[r2SCAN+rVV10] a shorted capacitor of polar (Pca21) HfO2 (111) between Mo-ended MoN(0001) electrodes, 6 cation planes thick, NiAs-type MoN strained to fit the film, abrupt single-domain model, polarization counted from cubic fluorite (remark: not checked against measurements): lower principal value of the electrode's lattice-mismatch strain when fitted to the film (positive if stretched) = -5.9 %, maximum in-plane principal strain applied to the electrode to match the film (positive for tension) = -3.4 %
[r2SCAN+rVV10] (001)-oriented SrRuO3/P4mm-BaTiO3/SrRuO3 heterostructure with SrO-terminated electrodes under short-circuit boundary conditions, TiO2-terminated film of 21 cation planes, cubic perovskite SrRuO3 electrodes coherently strained to the film, sharp interfaces, monodomain (remark: not checked against measurements): lower principal value of the electrode's lattice-mismatch strain when fitted to the film (positive if stretched) = 1.2 %, maximum in-plane principal strain applied to the electrode to match the film (positive for tension) = 1.2 %
[r2SCAN+rVV10] a shorted capacitor of wurtzite AlN (0001) between Ru(0001) electrodes, 10 cation planes thick, hcp Ru strained to fit the film, abrupt single-domain model (remark: not checked against measurements): lower principal value of the electrode's lattice-mismatch strain when fitted to the film (positive if stretched) = -0.5 %, maximum in-plane principal strain applied to the electrode to match the film (positive for tension) = -0.5 %
[r2SCAN+rVV10] ZrN/GaN/ZrN stack in short circuit ((0001)-oriented wurtzite film, Zr-terminated (111) electrodes), 8 cation monolayers, single-domain state, abrupt contacts to rs-ZrN strained onto the film (remark: not checked against measurements): lower principal value of the electrode's lattice-mismatch strain when fitted to the film (positive if stretched) = -1.7 %, maximum in-plane principal strain applied to the electrode to match the film (positive for tension) = -1.7 %
[r2SCAN+rVV10] a shorted capacitor of wurtzite GaN (0001) between Cu(111) electrodes, 8 cation planes thick, fcc Cu strained to fit the film, abrupt single-domain model (remark: not checked against measurements): lower principal value of the electrode's lattice-mismatch strain when fitted to the film (positive if stretched) = -3.7 %, maximum in-plane principal strain applied to the electrode to match the film (positive for tension) = -3.7 %
[r2SCAN+rVV10] a shorted capacitor of polar (Pca21) ZrO2 (001) between IrAl(110) electrodes, 8 cation planes thick, CsCl-type IrAl strained to fit the film, abrupt single-domain model, polarization counted from cubic fluorite (remark: not checked against measurements): lower principal value of the electrode's lattice-mismatch strain when fitted to the film (positive if stretched) = 1.7 %, maximum in-plane principal strain applied to the electrode to match the film (positive for tension) = 3.6 %
[r2SCAN+rVV10] a shorted capacitor of polar (Pca21) HfO2 (001) between Rh(111) electrodes, 8 cation planes thick, fcc Rh strained to fit the film, abrupt single-domain model, polarization counted from cubic fluorite (remark: not checked against measurements): lower principal value of the electrode's lattice-mismatch strain when fitted to the film (positive if stretched) = -5.8 %, maximum in-plane principal strain applied to the electrode to match the film (positive for tension) = 2.8 %
[r2SCAN+rVV10] t-KNbO3(001) (space group P4mm) between VN(001) electrodes in short circuit, 17 cation planes thick, ending in NbO2, rock-salt VN strained to fit the film, abrupt single-domain model (remark: not checked against measurements): lower principal value of the electrode's lattice-mismatch strain when fitted to the film (positive if stretched) = -3.1 %, maximum in-plane principal strain applied to the electrode to match the film (positive for tension) = -3.1 %
[r2SCAN+rVV10] ferroelectric orthorhombic (Pca2_1) ZrO2(001) sandwiched between short-circuited Co-terminated CoSi2(001) electrodes, 8 cation layers, fluorite (C1) CoSi2 pseudomorphic to the film, single ferroelectric domain, abrupt junctions, P relative to centrosymmetric cubic fluorite (remark: not checked against measurements): lower principal value of the electrode's lattice-mismatch strain when fitted to the film (positive if stretched) = -4.7 %, maximum in-plane principal strain applied to the electrode to match the film (positive for tension) = -0.7 %
[r2SCAN+rVV10] (001)-oriented SrRuO3/P4mm-PbZr0.5Ti0.5O3/SrRuO3 heterostructure with RuO2-terminated electrodes under short-circuit boundary conditions, 17 cation planes thick, ending in PbO, ordered alloy, cubic perovskite SrRuO3 strained to fit the film, abrupt single-domain model (remark: not checked against measurements): lower principal value of the electrode's lattice-mismatch strain when fitted to the film (positive if stretched) = 1.7 %, maximum in-plane principal strain applied to the electrode to match the film (positive for tension) = 1.7 %
[r2SCAN+rVV10] NiSi2/AlN/NiSi2 stack in short circuit ((0001)-oriented wurtzite film, Ni-terminated (001) electrodes), t = 8 cation planes, NiSi2 (C1, fluorite) strained to film, abrupt, single-domain (remark: not checked against measurements): lower principal value of the electrode's lattice-mismatch strain when fitted to the film (positive if stretched) = 0.0 %, maximum in-plane principal strain applied to the electrode to match the film (positive for tension) = 3.9 %
[r2SCAN+rVV10] t-BaTiO3(001) (space group P4mm) between TiN(001) electrodes in short circuit, 17 cation planes thick, ending in TiO2, rock-salt TiN strained to fit the film, abrupt single-domain model (remark: not checked against measurements): lower principal value of the electrode's lattice-mismatch strain when fitted to the film (positive if stretched) = -6.1 %, maximum in-plane principal strain applied to the electrode to match the film (positive for tension) = -6.1 %
[r2SCAN+rVV10] Al(111)/w-Al0.67Sc0.33N(0001)/Al(111) capacitor in short circuit, 8 cation monolayers, chemically ordered with zigzag rows of the minor cation, single-domain state, abrupt contacts to fcc Al strained onto the film (remark: not checked against measurements): lower principal value of the electrode's lattice-mismatch strain when fitted to the film (positive if stretched) = 0.0 %, maximum in-plane principal strain applied to the electrode to match the film (positive for tension) = 0.5 %
[r2SCAN+rVV10] shorted metal-ferroelectric-metal structure of Pca2_1 Hf0.5Zr0.5O2(001) with B-terminated TiB2(0001) as top and bottom electrodes, thickness = 8 cation planes, ordered alloy configuration, misfit strain applied to the AlB2-type TiB2 electrodes, abrupt interfaces and a single domain assumed, polarization w.r.t. nonpolar cubic fluorite (remark: not checked against measurements): lower principal value of the electrode's lattice-mismatch strain when fitted to the film (positive if stretched) = -0.1 %, maximum in-plane principal strain applied to the electrode to match the film (positive for tension) = 0.2 %
[r2SCAN+rVV10] short-circuited SrVO3(001)/wurtzite AlN(0001)/SrVO3(001) capacitor with SrO-terminated electrodes, 8 cation planes thick, cubic perovskite SrVO3 strained to fit the film, single domain (remark: not checked against measurements): lower principal value of the electrode's lattice-mismatch strain when fitted to the film (positive if stretched) = -0.6 %, maximum in-plane principal strain applied to the electrode to match the film (positive for tension) = 3.3 %
[r2SCAN+rVV10] a shorted capacitor of wurtzite AlN (0001) between MoO2-ended SrMoO3(001) electrodes, 8 cation planes thick, cubic perovskite SrMoO3 strained to fit the film, single domain (remark: not checked against measurements): lower principal value of the electrode's lattice-mismatch strain when fitted to the film (positive if stretched) = -4.6 %, maximum in-plane principal strain applied to the electrode to match the film (positive for tension) = -0.9 %
[r2SCAN+rVV10] a shorted capacitor of wurtzite Al0.67Sc0.33N (0001) between Cu(111) electrodes, 8 cation planes thick, ordered alloy with zigzag chains of the rarer cation, fcc Cu strained to fit the film, abrupt single-domain model (remark: not checked against measurements): lower principal value of the electrode's lattice-mismatch strain when fitted to the film (positive if stretched) = -3.3 %, maximum in-plane principal strain applied to the electrode to match the film (positive for tension) = -2.8 %
[r2SCAN+rVV10] (0001)-oriented wurtzite-type ZnO between Ru(0001) electrodes at zero bias, 8 cation planes thick, hcp Ru strained to fit the film, abrupt single-domain model (remark: not checked against measurements): lower principal value of the electrode's lattice-mismatch strain when fitted to the film (positive if stretched) = 3.6 %, maximum in-plane principal strain applied to the electrode to match the film (positive for tension) = 3.6 %
[r2SCAN+rVV10] shorted metal-ferroelectric-metal structure of Pca2_1 ZrO2(001) with N-terminated MoN(0001) as top and bottom electrodes, tFE = 8 cation layers, MoN (NiAs type) strained to the FE, abrupt interfaces, single domain, P referenced to Fm-3m fluorite (remark: not checked against measurements): lower principal value of the electrode's lattice-mismatch strain when fitted to the film (positive if stretched) = -7.6 %, maximum in-plane principal strain applied to the electrode to match the film (positive for tension) = 2.4 %
[r2SCAN+rVV10] (001)-oriented SrMoO3/P4mm-PbZr0.5Ti0.5O3/SrMoO3 heterostructure with SrO-terminated electrodes under short-circuit boundary conditions, 17 cation planes thick, ending in (Zr,Ti)O2, ordered alloy, cubic perovskite SrMoO3 strained to fit the film, abrupt single-domain model (remark: not checked against measurements): lower principal value of the electrode's lattice-mismatch strain when fitted to the film (positive if stretched) = 0.2 %, maximum in-plane principal strain applied to the electrode to match the film (positive for tension) = 0.2 %
[r2SCAN+rVV10] (001)-oriented SrIrO3/P4mm-PbTiO3/SrIrO3 heterostructure with SrO-terminated electrodes under short-circuit boundary conditions, TiO2-terminated film of 17 cation planes, cubic perovskite SrIrO3 electrodes coherently strained to the film, sharp interfaces, monodomain (remark: not checked against measurements): lower principal value of the electrode's lattice-mismatch strain when fitted to the film (positive if stretched) = -2.1 %, maximum in-plane principal strain applied to the electrode to match the film (positive for tension) = -2.1 %
[r2SCAN+rVV10] t-KNbO3(001) (space group P4mm) between TiC(001) electrodes in short circuit, 16 cation planes thick, ending in NbO2 below and KO above, rock-salt TiC strained to fit the film, abrupt single-domain model (remark: not checked against measurements): lower principal value of the electrode's lattice-mismatch strain when fitted to the film (positive if stretched) = -8.1 %, maximum in-plane principal strain applied to the electrode to match the film (positive for tension) = -8.1 %
[r2SCAN+rVV10] a shorted capacitor of wurtzite GaN (0001) between O-ended IrO2(101) electrodes, 8 cation planes thick, rutile IrO2 strained to fit the film, single domain (remark: not checked against measurements): lower principal value of the electrode's lattice-mismatch strain when fitted to the film (positive if stretched) = -5.6 %, maximum in-plane principal strain applied to the electrode to match the film (positive for tension) = 0.1 %
[r2SCAN+rVV10] polar o-phase (Pca21) HfO2 (111) layer between two grounded Pt (111) contacts, tFE = 6 cation layers, Pt (fcc) strained to the FE, abrupt interfaces, single domain, P referenced to Fm-3m fluorite (remark: not checked against measurements): lower principal value of the electrode's lattice-mismatch strain when fitted to the film (positive if stretched) = -3.5 %, maximum in-plane principal strain applied to the electrode to match the film (positive for tension) = -0.9 %
[r2SCAN+rVV10] a shorted capacitor of tetragonal (P4mm) PbTiO3 (001) between Pt(001) electrodes, 17 cation planes thick, ending in PbO, at -1% biaxial strain, fcc Pt strained to fit the film, abrupt single-domain model (remark: not checked against measurements): lower principal value of the electrode's lattice-mismatch strain when fitted to the film (positive if stretched) = -2.4 %, maximum in-plane principal strain applied to the electrode to match the film (positive for tension) = -2.4 %
[r2SCAN+rVV10] V(110)/w-AlN(0001)/V(110) capacitor in short circuit, monodomain ferroelectric 8 cation layers thick, bcc V strained to be commensurate with it, sharp interfaces (remark: not checked against measurements): lower principal value of the electrode's lattice-mismatch strain when fitted to the film (positive if stretched) = -4.9 %, maximum in-plane principal strain applied to the electrode to match the film (positive for tension) = 1.4 %
[r2SCAN+rVV10] a shorted capacitor of polar (Pca21) Hf0.5Zr0.5O2 (001) between NiO2-ended LaNiO3(001) electrodes, 8 cation planes thick, ordered alloy, cubic perovskite LaNiO3 strained to fit the film, abrupt single-domain model, polarization counted from cubic fluorite (remark: not checked against measurements): lower principal value of the electrode's lattice-mismatch strain when fitted to the film (positive if stretched) = -6.2 %, maximum in-plane principal strain applied to the electrode to match the film (positive for tension) = -2.3 %
[r2SCAN+rVV10] (0001)-oriented wurtzite-type AlN between Zr(0001) electrodes at zero bias, 8 cation planes thick, hcp Zr strained to fit the film, single domain (remark: not checked against measurements): lower principal value of the electrode's lattice-mismatch strain when fitted to the film (positive if stretched) = -4.2 %, maximum in-plane principal strain applied to the electrode to match the film (positive for tension) = -4.2 %
[r2SCAN+rVV10] ferroelectric orthorhombic (Pca2_1) ZrO2(111) sandwiched between short-circuited V-terminated VN(111) electrodes, d = 6 cation planes, B1-phase VN strained to be commensurate with the film, one domain, abrupt junctions, P referred to the cubic fluorite parent phase (remark: not checked against measurements): lower principal value of the electrode's lattice-mismatch strain when fitted to the film (positive if stretched) = -6.5 %, maximum in-plane principal strain applied to the electrode to match the film (positive for tension) = -4.0 %
[r2SCAN+rVV10] ferroelectric o-phase (Pca21) Hf0.5Zr0.5O2 (001) layer between two grounded Ir (110) contacts, ferroelectric: ordered alloy, 8 cation layers, single domain, electrodes: FCC Ir strained to the ferroelectric, interfaces: abrupt, polarization reference: cubic fluorite (remark: not checked against measurements): lower principal value of the electrode's lattice-mismatch strain when fitted to the film (positive if stretched) = -3.6 %, maximum in-plane principal strain applied to the electrode to match the film (positive for tension) = -1.8 %
[r2SCAN+rVV10] Pd(111)/w-ZnO(0001)/Pd(111) capacitor in short circuit, ferroelectric: 8 cation layers, single domain, electrodes: FCC Pd strained to the ferroelectric, interfaces: abrupt (remark: not checked against measurements): lower principal value of the electrode's lattice-mismatch strain when fitted to the film (positive if stretched) = 1.4 %, maximum in-plane principal strain applied to the electrode to match the film (positive for tension) = 1.4 %
[r2SCAN+rVV10] NbN/Al0.67Sc0.33N/NbN stack in short circuit ((0001)-oriented wurtzite film, N-terminated (111) electrodes), film thickness 8 cation planes, less abundant cation ordered in zigzag chains, rock-salt-structured NbN strained in-plane to match the film, atomically sharp interfaces, single-domain state (remark: not checked against measurements): lower principal value of the electrode's lattice-mismatch strain when fitted to the film (positive if stretched) = 4.5 %, maximum in-plane principal strain applied to the electrode to match the film (positive for tension) = 5.0 %